First-principles data

1. ordered Ba₀.₇₅Sr₀.₂₅B₂S₄ (space group P422): r2SCAN, from the elastic constants vL (polycrystal) 5.01 km/s, transverse elastic wave velocity vt of the polycrystalline material 2.80 km/s, elastic Debye temperature 324 K